Computed values

C40 niobium disilicide(11$\bar{2}$1) surface (space group P6$_{2}$22), slab: large
functional: the study of adsorption in BEEF-vdW (on RPBE's structures)
standard deviation of the hydrogen adsorption energy over the BEEF-vdW ensemble: 0.09 eV

Pt$_{8}$Te(0001) surface (space group P$\bar{3}$m1), slab: large
functional: the study of adsorption in BEEF-vdW (on RPBE's structures)
standard deviation of the hydrogen adsorption energy over the BEEF-vdW ensemble: 0.09 eV
standard deviation σ$_{BEEF}$ of the binding energy of adsorbed OOH: 0.44 eV
σ$_{BEEF}$-vdW(ΔE$_{ads}$(H) − ΔE$_{ads}$(OOH)): 0.37 eV

Th$_{4}$CN$_{3}$(01$\bar{1}$8) surface (space group R$\bar{3}$m), slab: large
functional: the study of adsorption in BEEF-vdW (on RPBE's structures)
standard deviation of the hydrogen adsorption energy over the BEEF-vdW ensemble: 0.16 eV
standard deviation of the nitrogen adsorption energy over the BEEF-vdW ensemble: 0.17 eV
BEEF-vdW ensemble uncertainty in the adsorption energy difference between H and N: 0.14 eV

Pd$_{5}$YAs(001) surface (space group P4/mmm), slab: large
functional: the study of adsorption in BEEF-vdW (on RPBE's structures)
standard deviation of the hydrogen adsorption energy over the BEEF-vdW ensemble: 0.10 eV
standard deviation of the oxygen adsorption energy over the BEEF-vdW ensemble: 0.13 eV
BEEF-vdW ensemble uncertainty in the adsorption energy difference between H and O: 0.16 eV